DFT results

Formula; Space group; Case; Theory; Remark; Result
alpha-aluminum oxide; -; nearest-neighbor Si_{Al}–V_{Al} pair, charge -1, spin 1/2, about C1 symmetry, nucleus: O with 3 Al at 1.87 to 1.99 Å, with the most spin; DD-PBE0 on HSE06 geometries; -; "isotropic ¹⁷O hyperfine coupling a -60.2 MHz; axial ¹⁷O hyperfine coupling b (A∥ = a + 2b) -130 MHz; quadrupole coupling eQVzz/h of ¹⁷O -13.9 MHz; net spin on the atom (in its Voronoi cell) 0.845 electrons"
monoclinic hafnia; -; Li_{i} center, charge 0, spin 1/2, about C1 symmetry, nucleus: O with 4 Hf at 2.13 to 2.25 Å, 3.82 Å from the atom with the most spin; PBEsol on HSE06 geometries; this charge is never the stable one; "isotropic ¹⁷O hyperfine coupling a -1.19 MHz; axial ¹⁷O hyperfine coupling b (A∥ = a + 2b) -3.40 MHz; quadrupole coupling eQVzz/h of ¹⁷O -0.68 MHz; net spin on the atom (in its Voronoi cell) 0.044 electrons"
low quartz (silicon dioxide); -; nearest-neighbor B_{Si}–N_{O} pair, charge -1, spin 1/2, about C1 symmetry, nucleus: O with 2 Si at 1.60 to 1.63 Å, 2.73 Å from the atom with the most spin, the higher in isotropic coupling's size of 2 such; r²SCAN on HSE06 geometries; in a test radical the isotropic part was over 25% off the all-electron value; "isotropic ¹⁷O hyperfine coupling a -6.46 MHz; axial ¹⁷O hyperfine coupling b (A∥ = a + 2b) -5.79 MHz"
magnesia; Fm-3m; N_{O} center, charge +1, spin 1, about D3d symmetry, nucleus: O with 6 Mg at 2.09 to 2.11 Å, 5.94 Å from the atom with the most spin, mean of 6 alike; HSE06; -; "isotropic ¹⁷O hyperfine coupling a -0.17 MHz; axial ¹⁷O hyperfine coupling b (A∥ = a + 2b) -0.29 MHz; quadrupole coupling eQVzz/h of ¹⁷O -0.15 MHz; field-gradient asymmetry η 0.21; net spin on the atom (in its Voronoi cell) 0.003 electrons; net p spin on the atom (in its PAW sphere) 0.003 electrons"
monoclinic zirconium dioxide; -; Mg_{Zr} center, charge -1, spin 1/2, about C1 symmetry, nucleus: O with 3 Zr at 2.05 to 2.20 Å, 2.71 Å from the atom with the most spin; PBEsol on HSE06 geometries; this charge is never the stable one; "isotropic ¹⁷O hyperfine coupling a -7.55 MHz; axial ¹⁷O hyperfine coupling b (A∥ = a + 2b) -12.5 MHz; net spin on the atom (in its Voronoi cell) 0.080 electrons"
rutile titania; -; Al_{Ti} center, charge +1, spin 1, about Cs symmetry, nucleus: O with 1 Al at 1.95 Å and 2 Ti at 2.15 Å, with the most spin, mean of 2 alike; DD-PBE0 on HSE06 geometries; -; "isotropic ¹⁷O hyperfine coupling a -20.3 MHz; axial ¹⁷O hyperfine coupling b (A∥ = a + 2b) -60.9 MHz; quadrupole coupling eQVzz/h of ¹⁷O -12.9 MHz; net spin on the atom (in its Voronoi cell) 0.813 electrons"
c-indium(III) oxide; -; V_{In} center, charge 0, spin 1/2, on the In site with 6 O at a mean 2.19 Å, about C2 symmetry, nucleus: O with 1 O at 1.31 Å and 1 In at 2.47 Å, with the most spin, mean of 2 alike; PBEsol on HSE06 geometries; -; "isotropic ¹⁷O hyperfine coupling a -24.1 MHz; axial ¹⁷O hyperfine coupling b (A∥ = a + 2b) -75.1 MHz; net spin on the atom (in its Voronoi cell) 0.447 electrons"
sinoite (disilicon dinitride oxide); -; nearest-neighbor V_{N}–H_{i} pair, charge -1, spin 1/2, about C1 symmetry, nucleus: O with 2 Si at 1.62 to 1.66 Å, 1.66 Å from the atom with the most spin; PBEsol on HSE06 geometries; this charge is never the stable one; "isotropic ¹⁷O hyperfine coupling a -9.63 MHz; axial ¹⁷O hyperfine coupling b (A∥ = a + 2b) -2.96 MHz; quadrupole coupling eQVzz/h of ¹⁷O -4.13 MHz; net spin on the atom (in its Voronoi cell) 0.021 electrons"
beta-gallium(III) oxide; C2/m; Mn_{Ga} center, charge 0, spin 2, on the Ga site with 6 O at a mean 2.00 Å, about C1 symmetry, nucleus: O with 2 Ga at 1.81 to 1.90 Å and 1 Mn at 2.07 Å, 2.07 Å from the atom with the most spin; r²SCAN on HSE06 geometries; in a test radical the isotropic part was over 25% off the all-electron value; "isotropic ¹⁷O hyperfine coupling a -18.9 MHz; axial ¹⁷O hyperfine coupling b (A∥ = a + 2b) -2.48 MHz"
wurtzite zinc(II) oxide; P63mc; Au_{Zn} center, charge 0, spin 1/2, about Cs symmetry, nucleus: O with 3 Zn at 1.92 Å, 2.53 Å from the atom with the most spin; PBEsol on HSE06 geometries; -; "isotropic ¹⁷O hyperfine coupling a -11.5 MHz; axial ¹⁷O hyperfine coupling b (A∥ = a + 2b) -5.88 MHz; quadrupole coupling eQVzz/h of ¹⁷O 1.41 MHz; net spin on the atom (in its Voronoi cell) 0.037 electrons"
InGaZnO4; P2/m; Os on Ga's site, Ga and Zn ordered in rows, charge +3, spin 1, about Cs symmetry, nucleus: O with 1 Ga at 1.93 Å, 1 Os at 2.06 Å and 2 Zn at 2.10 Å, 2.06 Å from the atom with the most spin; DD-PBE0 on HSE06 geometries; -; "isotropic ¹⁷O hyperfine coupling a 3.04 MHz; axial ¹⁷O hyperfine coupling b (A∥ = a + 2b) 1.77 MHz; net spin on the atom (in its Voronoi cell) 0.034 electrons"
hexagonal La2O3; P-3m1; C on La's site, charge +3, spin 1, about C1 symmetry, nucleus: O with 5 La at 2.70 to 2.79 Å and 2 O at 2.94 to 2.99 Å, with the most spin; r²SCAN on HSE06 geometries; "a lower, rearranged state exists; not fully relaxed; in a test radical the isotropic part was over 25% off the all-electron value"; "isotropic ¹⁷O hyperfine coupling a -43.5 MHz; axial ¹⁷O hyperfine coupling b (A∥ = a + 2b) -58.9 MHz"
HZO; Pc; Fe_{Hf} center, polar orthorhombic phase, Hf and Zr in alternate (001) planes, charge 0, spin 3, about C1 symmetry, nucleus: O with 2 Zr at 2.02 to 2.15 Å and 1 Fe at 2.03 Å, 2.03 Å from the atom with the most spin; DD-PBE0 on HSE06 geometries; a lower, rearranged state exists; "isotropic ¹⁷O hyperfine coupling a -10.1 MHz; axial ¹⁷O hyperfine coupling b (A∥ = a + 2b) -2.64 MHz; net spin on the atom (in its Voronoi cell) 0.131 electrons"
antiferrodistortive STO; -; Cu_{Ti} center, charge -2, spin 1/2, about C1 symmetry, nucleus: O with 1 Ti at 1.82 Å, 1 Cu at 2.06 Å and 4 Sr at 2.56 to 2.91 Å, 2.06 Å from the atom with the most spin; r²SCAN on HSE06 geometries; "some of the distortion may be the host's own; in a test radical the isotropic part was over 25% off the all-electron value"; "isotropic ¹⁷O hyperfine coupling a -22.2 MHz; axial ¹⁷O hyperfine coupling b (A∥ = a + 2b) -6.27 MHz"